Sc₂Se₃ (scandium sesquiselenide) (space group P3̄m1, no. 164)
functional: r2SCAN+D3(BJ)
atomic volume: 24.4 Å3/atom